DFT results

cubic copper(I) nitride, ε = +3% along [111], all other strain components zero by MACE-MPA-0 (machine-learned potential) -> energy relative to the unstrained cell 5.128 meV/atom, uniaxial stress, positive in tension 3.969 GPa